Task: estimate the r²SCAN linear response result for nickel iron fluoride (NiFeF6) (space group Fm-3m).
Answer: spin-wave bandwidth (linear response) 367 meV, Curie-Weiss temperature from linear response 239 K and linear-response mean-field estimate of the Curie point 545 K

Q: What does r²SCAN linear response give for rubidium nickel platinum fluoride (Rb2NiPtF6) (space group P4/mmm)?
A: The spin-wave bandwidth (linear response) is 276 meV, the Curie-Weiss temperature from linear response is -684 K and the spin-wave speed c from linear-response exchange parameters is 76.2 km/s.

Q: What does the spins' linear response (PBE+U, then linear spin waves) give for intermetallic GdCo5 (space group P6/mmm) (transition: Curie)?
A: The spin-wave bandwidth (linear response) is 815 meV.

Task: estimate the r²SCAN linear response result for rock-salt MnTe.
Answer: spin-wave bandwidth (linear response) 15 meV, Curie-Weiss temperature from linear response -293 K and spin-wave speed c from linear-response exchange parameters 9.6 km/s
In the lab, MnTe (hexagonal, P63/mmc) shows a Curie-Weiss temperature of -690 K (polycrystal, magnetic susceptibility).

Task: estimate the r²SCAN linear response result for strontium cobalt oxide (Sr2Co2O5) (space group Pmmm).
Answer: spin-wave bandwidth (linear response) 189 meV, Curie-Weiss temperature from linear response -1104 K and spin-wave speed c from linear-response exchange parameters 75.2 km/s

Q: What does r²SCAN linear response give for cesium manganese scandium telluride (CsMnScTe3) (space group Cmcm)?
A: The spin-wave bandwidth (linear response) is 31 meV, the Curie-Weiss temperature from linear response is -306 K and the spin-wave speed c from linear-response exchange parameters is 20.0 km/s.

Task: estimate the r²SCAN linear response result for lanthanum chromium oxide (LaCrO3) (space group R-3c).
Answer: spin-wave bandwidth (linear response) 58 meV, Curie-Weiss temperature from linear response -353 K and spin-wave speed c from linear-response exchange parameters 20.0 km/s
Experiment gives LaCrO3 (orthorhombic distorted perovskite, Pnma) a Curie-Weiss temperature of -430 K (magnetic susceptibility).

Q: What does r²SCAN linear response give for LuFeO3 (space group R3c)?
A: The spin-wave bandwidth (linear response) is 98 meV, the Curie-Weiss temperature from linear response is -791 K and the spin-wave speed c from linear-response exchange parameters is 34.6 km/s.

Q: What does r²SCAN linear response give for strontium iron sulfide (SrFe2S4) (space group I422)?
A: The spin-wave bandwidth (linear response) is 223 meV, the Curie-Weiss temperature from linear response is -2008 K and the spin-wave speed c from linear-response exchange parameters is 102.3 km/s.

Q: What does r²SCAN linear response give for potassium molybdenum chloride (K2MoCl6) (space group C2/m)?
A: The spin-wave bandwidth (linear response) is 10 meV, the Curie-Weiss temperature from linear response is -29 K and the spin-wave speed c from linear-response exchange parameters is 6.3 km/s.

Task: estimate the r²SCAN linear response result for calcium chromium oxide (CaCrO2) (space group P4/mmm).
Answer: spin-wave bandwidth (linear response) 180 meV, Curie-Weiss temperature from linear response -1228 K and spin-wave speed c from linear-response exchange parameters 72.6 km/s

Q: What does r²SCAN linear response give for C2CuK2O8Sr2 (space group Cmce)?
A: The spin-wave bandwidth (linear response) is 515 meV, the Curie-Weiss temperature from linear response is -333 K and the spin-wave speed c from linear-response exchange parameters is 142.9 km/s.

Task: estimate the r²SCAN linear response result for copper manganese indium telluride (CuMn2InTe4) (space group I-42m).
Answer: spin-wave bandwidth (linear response) 24 meV, Curie-Weiss temperature from linear response -267 K and spin-wave speed c from linear-response exchange parameters 12.4 km/s

Task: estimate the r²SCAN linear response result for barium iron oxide (BaFe2O4) (space group P2_1).
Answer: spin-wave bandwidth (linear response) 176 meV, Curie-Weiss temperature from linear response -1445 K and spin-wave speed c from linear-response exchange parameters 53.4 km/s

Q: What does r²SCAN linear response give for potassium manganese chloride (KMnCl3) (space group P4/mbm)?
A: The spin-wave bandwidth (linear response) is 19 meV, the Curie-Weiss temperature from linear response is -194 K and the spin-wave speed c from linear-response exchange parameters is 8.6 km/s.
In the lab, KMnCl3 (tetragonal) shows a Curie-Weiss temperature of -122 K.

Task: estimate the r²SCAN linear response result for BaFe2S3Se (space group Cm).
Answer: spin-wave bandwidth (linear response) 252 meV, Curie-Weiss temperature from linear response -2378 K, spin-wave speed c from linear-response exchange parameters 108.6 km/s and molecular-field Néel point from a linear-response calculation 2086 K

Task: estimate the r²SCAN linear response result for Ni2SeS (space group P-6m2).
Answer: spin-wave bandwidth (linear response) 333 meV, Curie-Weiss temperature from linear response -525 K and spin-wave speed c from linear-response exchange parameters 106.8 km/s

Q: What does r²SCAN linear response give for strontium osmium oxide (SrOs2O6) (space group R32)?
A: The spin-wave bandwidth (linear response) is 297 meV, the Curie-Weiss temperature from linear response is -674 K and the spin-wave speed c from linear-response exchange parameters is 94.5 km/s.

Q: What does r²SCAN linear response give for Cl2Fe2O5Sr3 (space group I4/mmm)?
A: The spin-wave bandwidth (linear response) is 134 meV, the Curie-Weiss temperature from linear response is -1237 K and the spin-wave speed c from linear-response exchange parameters is 48.3 km/s.

Q: What does r²SCAN linear response give for strontium iron selenide (SrFe2Se4) (space group I4/m)?
A: The spin-wave bandwidth (linear response) is 212 meV, the Curie-Weiss temperature from linear response is -1900 K and the spin-wave speed c from linear-response exchange parameters is 99.9 km/s.

Q: What does r²SCAN linear response give for cesium titanium chloride (CsTiCl4) (space group Cmcm)?
A: The spin-wave bandwidth (linear response) is 54 meV, the Curie-Weiss temperature from linear response is -103 K, the spin-wave speed c from linear-response exchange parameters is 29.8 km/s and the molecular-field Néel point from a linear-response calculation is 101 K.

Q: What does r²SCAN linear response give for KFePtF6 (space group F-43m)?
A: The spin-wave bandwidth (linear response) is 267 meV, the Curie-Weiss temperature from linear response is -448 K, the spin stiffness D from linear-response theory is 923 meV Å² and the linear-response mean-field estimate of the Curie point is 802 K.

Q: What does r²SCAN linear response give for Li2ReO3 (space group C2/c)?
A: The spin-wave bandwidth (linear response) is 488 meV, the Curie-Weiss temperature from linear response is -1626 K and the spin-wave speed c from linear-response exchange parameters is 199.2 km/s.

Task: estimate the r²SCAN linear response result for NaLiCrAs (space group P4/nmm).
Answer: spin-wave bandwidth (linear response) 141 meV, Curie-Weiss temperature from linear response -1400 K and spin-wave speed c from linear-response exchange parameters 49.0 km/s